Q: What does binary-encounter-Bethe (BEB) theory on Hartree-Fock orbitals with an ωB97M-V threshold give for gaseous n-C5H12 (name: pentane) (remark: not checked against measurements)?
A: The E(σ_max) for electron-impact ionization is 75 eV.

Q: What does PBE0-D3(BJ)//ωB97X-D3(BJ) give for the gas-phase dissociative ionization e⁻ + Ru(allyl)Br(CO)3 → Ru(allyl)(CO)3 + Br⁺ + 2 e⁻ (remark: not checked against measurements)?
A: The thermodynamic threshold energy at 0 K is 14.70 eV.

Task: estimate the optB88-vdW//r2SCAN+rVV10 result for an inhibitor layer of acetic acid (bound by AcOH + OH* → C2H3O2* + H2O) on hydroxylated m-ZrO2(-111) slab carrying 4.5 bridging OH per nm² (1.33 nm² periodic slab model) (remark: r2SCAN+rVV10 missed its lab check on layers' densities and losses).
Answer: full-layer coverage, until sites run out or further molecules gain over 1.0 eV less than the first 4.5 molecules per nm²

Task: estimate the optB88-vdW//rev-vdW-DF2 result for the reaction SiI4* → SiI3* + I* on Si-terminated CoSi2(111) (remark: not checked against measurements).
Answer: ΔE_rxn (species adsorbed separately) -1.31 eV

Task: estimate the LAK on r2SCAN geometries result for a Zn atom (bonded to 4 O and 1 H; to 5 O without the defect; 1.85 Å from the defect) at an O vacancy holding one H (charge +1; as H on metal; the missing O was bonded to 2 Ga and 1 Zn; nearest metals Ga at 1.8 Å, Zn at 1.9 Å, Zn at 2.5 Å, Ga at 3.2 Å and Zn at 3.6 Å) in a-GaZnO (Ga:Zn = 1:2) (remark: such values missed their lab check; a learned potential made the glass; includes a lasting rearrangement of the glass; the sign means little, as η is near 1).
Answer: ⁶⁷Zn C_Q 23.1 MHz

Q: What does GGA-PBEsol give for YNi4B (P6/mmm) (remark: not checked against measurements)?
A: The ρλ along the a axis at constant λ is 23.7 ×10⁻¹⁶ Ω m², the product of bulk resistivity and electron mean free path for current along c, with constant mean free path is 9.03 ×10⁻¹⁶ Ω m² and the direction-averaged ρ₀λ product (constant mean free path approximation) is 15.4 ×10⁻¹⁶ Ω m².

Task: estimate the optB88-vdW//r2SCAN+rVV10 result for the reaction O-H* + Hf(NMe2)4 → O-Hf(NMe2)3* + HNMe2 (Hf(NMe2)4 = tetrakis(dimethylamido)hafnium) at a full inhibitor layer of dichlorodimethylsilane (bound by SiMe2Cl2 + H* → SiC2H6Cl* + HCl; 2.8 per nm²), less one molecule per cell, on a-SiO2 with a surface OH coverage of 4.1 per nm² (1.45 nm² periodic slab model) (remark: not checked against measurements; one patch of a glass that a learned potential made; the slab has a lower form).
Answer: reaction energy from the separated reactants to the adsorbed products -2.10 eV and overall energy change of reaction from isolated reactants to isolated products -1.42 eV

Task: estimate the r2SCAN-D4/SMD//B3LYP-D4 with no outer waters result for the aqueous conversion of [MoO2(H2PO4)2(H2O)2] (distorted octahedral, singlet, ligand bound by 2 phosphoryl O, protonated at phosphoryl O ×4) to [MoO2(H2PO4)(H3PO4)(OH)(H2O)] (octahedral, singlet, ligand bound by 2 phosphoryl O, protonated at phosphoryl O ×5) (balanced by liquid water; ligand, in any protonation state: phosphate) (remark: not checked against measurements).
Answer: change in standard Gibbs free energy at 25 °C -15.9 kJ/mol

Q: What does HSE give for WP2 (C2/m) (r2SCAN structure, axes b < c < a)?
A: The ρ·λ (constant-MFP model, with ρ taken as 3/Tr σ) is 38.5 ×10⁻¹⁶ Ω m².

Q: What does r²SCAN give for an O atom (neighbours Ga at 1.93 Å (which has 5 O), Zn at 1.95 Å (4 O), In at 2.13 Å (6 O), Zn at 2.27 Å (5 O); 2.52 Å from the defect) at interstitial H (charge 0; as H on metal; nearest metals Zn at 1.8 Å, Ga at 2.5 Å, Ga at 2.6 Å, Ga at 2.8 Å and Zn at 2.9 Å) in amorphous InGaZnO4 (remark: a learned potential made the glass; the structure isn't a minimum in HSE06; this form is never the stable one in HSE06)?
A: The local s spin magnetization inside the PAW sphere is 0.004 electrons and the on-site p spin magnetisation within the PAW radius is 0.071 electrons.

Q: What does r²SCAN give for Mg-for-Si substitution at the (112)[1-10] symmetric tilt grain boundary in MoSi2 with the C11b structure (A = 0.82 nm² per solute) (remark: not checked against measurements)?
A: The change in ideal work of separation per segregant atom, Rice-Wang thermodynamic model, segregant at its most favourable site on either fracture surface (negative if embrittling) is -0.27 eV, the ΔW_sep per unit area with the solute on its preferred fracture surface, at the most stable site is -0.05 J/m² and the surface segregation energy from a substitutional site in bulk MoSi2, solute at its most stable site on either fracture surface (negative if bound) is -0.77 eV.

Task: estimate the HSE06 + Boltzmann transport with a constant mean free path result for orthorhombic Al2Sr3Si2 (Immm) (crystal structure from r²SCAN, cell edges a, b, c in order of increasing length) (remark: the same calculation in r2SCAN missed its lab check; so anisotropic that a polycrystal's value can lie far from the mean).
Answer: apparent carrier density 1/(e·abs(⟨RH⟩)) at 295 K 8.40 ×10²² cm⁻³ and μ_Hall/ℓ (T = 295 K, MFP ℓ in nm) 0.171 cm²/Vs

Q: What does LDA give for wurtzite AlN alloyed with Mg and Ti at 12.5% and 12.5% of the cation sites, respectively (zero stress, one Al36Mg6Ti6N48 special quasirandom structure (SQS))?
A: The static dielectric constant perpendicular to c at fixed strain is 9.37 and the κ33 (static, fixed strain) is 12.09.

Q: What does LAK on r2SCAN geometries give for an In atom (bonded to 6 O; 2.73 Å from the defect) at an O vacancy holding two H (charge +2; as one H on metal and a hydroxyl; the missing O was bonded to 2 In, 1 Ga and 1 Zn; nearest metals In at 2.0 Å, In at 2.2 Å, Ga at 2.2 Å, Zn at 2.9 Å and Ga at 3.4 Å) in amorphous multicomponent oxide with In, Ga and Zn cations in a mole ratio of 3:1:2 (remark: such values missed their lab check, which had only other elements; a learned potential made the glass)?
A: The nuclear quadrupole interaction constant C_Q(¹¹⁵In) is -164 MHz.

Q: What does RPBE-D3//r2SCAN+rVV10 give for SnCl4 on Si(100)-(2×1) where every dimer carries one OH on one atom and one H on the other, the OH always on the same side of the row (0.85 intact molecules per nm²) (remark: not checked against measurements; at best metastable, as a reacted form is lower in r2SCAN+rVV10)?
A: The E_ads (negative for stable adsorption) is -0.54 eV.

Q: What does ωB97M-V//ωB97X-D3(BJ) give for gaseous BCl2 (name: boron dichloride) (remark: not checked against measurements)?
A: The vertical IP is 8.65 eV, the electron affinity at the fixed neutral geometry is 0.74 eV, the adiabatic electron affinity EA_ad is 1.43 eV and the vertical detachment energy (VDE) of the anion is 2.21 eV.

Task: estimate the transition-state theory on rev-vdW-DF2 with r2SCAN+rVV10's prefactor result for an isolated Ru adatom on a 1T-SnS2 monolayer (remark: the same calculation in r2SCAN+rVV10 missed its lab check on barriers; assumes that the spin changes freely along the path; functionals disagree on its spin).
Answer: adatom hop rate per path along the easy diffusion direction at 25 °C 1.2e-30 s⁻¹, adatom hop rate per path along the easy diffusion direction at 100 °C 4.8e-22 s⁻¹, adatom hop rate per path along the easy diffusion direction at 250 °C 3.1e-12 s⁻¹ and adatom hop rate per path along the easy diffusion direction at 400 °C 8.8e-07 s⁻¹

Task: estimate the ωB97M-V//ωB97X-D3(BJ) result for the gas-phase dissociative electron attachment e⁻ + Ti(tBu)Cl3 → TiCl3⁻ + tBu (remark: not checked against measurements).
Answer: thermodynamic threshold energy at 0 K -0.34 eV

Task: estimate the B2GP-PLYP-D3(BJ)//ωB97X-D3(BJ) result for the gas-phase dissociative ionization e⁻ + SiCl2(thf) → SiCl2 + THF⁺ + 2 e⁻ (thf: tetrahydrofuran) (remark: not checked against measurements).
Answer: thermodynamic threshold energy at 0 K 10.17 eV

Task: estimate the r²SCAN result for the CsCl-type NiAl(110) / CsCl-type IrAl(110) junction (bottom-to-top order, ≤2.3% strain, close-packed directions aligned) (remark: an idealized interface).
Answer: interlayer spacing (between the lower NiAl and the upper IrAl) 2.06 Å, shortest Al-Al distance (between the lower NiAl and the upper IrAl) 2.94 Å, shortest Al(lower NiAl)–Ir(upper IrAl) interatomic distance 2.59 angstrom, shortest Ni(lower NiAl)–Al(upper IrAl) interatomic distance 2.47 angstrom and shortest Ni(lower NiAl)–Ir(upper IrAl) interatomic distance 2.91 angstrom

Task: estimate the r2SCAN+rVV10 result for rock salt Al0.75Sc0.25N with Ti on 12.5% of the cation sites and compensating vacancies on 4.17% of the cation sites (stress-free, one quasi-random Al28Sc12Ti6N48 cell).
Answer: average Bader charge of Al 2.53 e, average Bader charge of Sc 1.89 e, average Bader charge of Ti 2.08 e and average Bader charge of N -2.21 e

Q: What does B3LYP-D4/C-PCM give for the third transition state in the aqueous cleavage of the Si-O bond of Si(OSiH3)F2-OSiH3 (a cluster model of SiO2) by HF2⁻ with NH4⁺ (3 further explicit waters, etchant at 1 mol/L, its parts already together, associative path; at this point: Si-O breaks)?
A: The Si–O(leaving group) distance is 2.976 angstrom and the abs(ν_imag) is 51 cm⁻¹.

Task: estimate the rev-vdW-DF2//r2SCAN+rVV10 result for the etch step *MoOF2 + *F → MoOF3(g) (the Mo is an adatom, and takes F from the terrace) on Mo(110) with its terrace covered by 0.9 F per nm² (in-plane supercell area: 1.12 nm2) (remark: not checked against measurements; a structure isn't fully relaxed).
Answer: Ea,rev (from the adsorbed products) 0.13 eV

Task: estimate the optB88-vdW//rev-vdW-DF2 result for Ta(CH3O)4 on Si-terminated TaSi2(10-12) (remark: the same calculation in rev-vdW-DF2 missed its lab check).
Answer: formation energy (reference phases: Ta(s), CH4(g), H2O(g), H2(g)) -0.81 eV

Task: estimate the r2SCAN+rVV10 result for a freestanding HfO2 membrane with (111) faces and 5 cation layers, derived from the monoclinic P21/c polymorph (under +1.5% biaxial strain, clean surfaces) (remark: the same calculation in HSE06 missed its lab check; the k-mesh can miss a band edge).
Answer: bulk-referenced ionization potential (average of the two surfaces) 7.23 eV

Task: estimate the PBE0-D3(BJ)//ωB97X-D3(BJ) result for the WOCl3I···AlClI2 product complex formed by gas-phase ligand exchange between WOCl4 and AlI3 (2S+1 = 1) (remark: not checked against measurements).
Answer: H − H(separated reactants) at 298 K -84.4 kJ/mol

Q: What does scalar-relativistic CCSD(T) give for an isolated pair of neutral Sn and Bi atoms (lowest electronic state found, relative to the separate atoms) (remark: not checked against measurements; lacks spin-orbit coupling, which matters here)?
A: The V(r = 1.2 Å) is 151.4 eV, the V(r = 1.3 Å) is 98.13 eV, the V(r = 1.4 Å) is 64.04 eV, the V(r = 1.5 Å) is 41.88 eV, the V(r = 1.6 Å) is 27.23 eV and the V(r = 1.8 Å) is 10.75 eV.

Q: What does transition-state theory on PBEsol with r2SCAN+rVV10's prefactor give for a single Hf adatom on Cu(100) (remark: the same calculation in r2SCAN+rVV10 missed its lab check on barriers; the prefactor is assumed, and may be tenfold off)?
A: The rate per path of the adatom exchange mechanism with a surface-layer atom at 25 °C is 0.56 s⁻¹, the rate per path of the adatom exchange mechanism with a surface-layer atom at 100 °C is 180 s⁻¹, the rate per path of the adatom exchange mechanism with a surface-layer atom at 250 °C is 130000 s⁻¹ and the rate per path of the adatom exchange mechanism with a surface-layer atom at 400 °C is 5.2e+06 s⁻¹.

Task: estimate the r2SCAN+rVV10 result for Sc-doped m-Hf0.5Zr0.5O2 (P21/c), 6.25 cat% Sc, with 1.56% compensating O vacancies (zero stress, one Hf15Zr15Sc2O63 special quasirandom structure (SQS)) (remark: not checked against measurements).
Answer: ε∞ (mean) 4.69

Task: estimate the HSE result for an adatom of Au on free-standing monolayer GeS (puckered) (remark: such sites, shapes and spins missed their lab check).
Answer: perpendicular height of the Au atom above the sheet's outermost atomic plane for q = 0 1.22 angstrom, q_Bader(Au), charge state 0 -0.22 e, total spin magnetisation (q = -1) 0.0 μB, shortest Au–Ge interatomic distance at charge -1 2.53 angstrom, perpendicular height of the Au atom above the sheet's outermost atomic plane for q = -1 1.35 angstrom and q_Bader(Au), charge state -1 -0.43 e

Q: What does DD-r2SCAN give for C_i in beta-silicon nitride (P6_3/m) (spin magnetic moments of 1 and 0 μB in charge states -1 and -2, respectively, metastable in charge state -1) (remark: such values missed their lab check)?
A: The ΔE_rel at q = -1, initial geometry q = -2 is 1.52 eV, the HR factor, q = -1, starting at the q = -2 geometry is 39, the ħΩ (charge -1, -1/-2 configuration coordinate) is 35 meV, the ΔE_rel at q = -2, initial geometry q = -1 is 1.38 eV, the HR factor, q = -2, starting at the q = -1 geometry is 25 and the ħΩ (charge -2, -1/-2 configuration coordinate) is 50 meV.

Task: estimate the B2GP-PLYP-D3(BJ)//ωB97X-D3(BJ) result for the gas-phase dissociation Nb(NtBu)Cl → Nb(NtBu) + Cl (remark: not checked against measurements).
Answer: BDE at 0 K 4.81 eV